First-principles data

compound & space group & system & functional & average DOS within approximately ±0.2 eV of the Fermi level [states/eV per atom] & mean carrier speed at the Fermi energy [10⁵ m/s] \\
\hline
Au3Ru & No. 221 & in the RuPt3 lattice & HISS+SOC & 0.801 & 3.531 \\